Crystal  Space group  System  Method  Remark  Magnetization M [μB per atom]
Ba2CaOsO6  I4/m  -  r²SCAN  not the ground state  0.20
Sc5FeTe4  I4/m  P = 0.5 GPa  r²SCAN  -  0.10